Calculations on O$_4$SrW(110) (Cmc2$_1$) (11.2-Å-thick slab) with PBEsol (remark: doubtful: the cells may differ in a second way, such as a distortion that only some of them made, so their differences needn't come from the stated change) yield an ionization potential (IP) of 6.1 eV.

With r2SCAN, we obtain for As$_2$PtRb$_2$(100) (Cmcm) (6.6-Å-thick slab) an ionization potential (IP) of 1.5 eV.

With HSE06, we obtain for the (001) surface of Sr3SiO (Pnma) (3.5 Å film) an ionization potential (IP) of 2.7 eV.

Calculations on a (001) film of AlN$_2$Sc (slab thickness ca. 8 Å, Miller indices {100} referred to the underlying cubic lattice) with HSE12 yield an ionization potential (IP) of 3.7 eV.